Calculated properties

| formula | symmetry | case | functional | result |
|---|---|---|---|---|
| intermetallic Ag4Zn | C2/m | Au incorporated on the Ag sublattice (next to 8 Ag and 4 Zn), site fraction 1/28 | r²SCAN+SOC | density of electronic states g(E) within roughly 0.4 eV on either side of the Fermi level 0.251 states/eV per atom |
| InCrFBr2 | P4/mmm | neutral In vacancy, 30-atom cell | OFR2 | density of electronic states g(E) within roughly 0.4 eV on either side of the Fermi level 0.167 states/eV per atom; spin polarization near E_F 98.94 %; total spin moment m_s of the cell 23 Bohr magnetons; largest atomic spin magnetic moment 3.623 Bohr magnetons |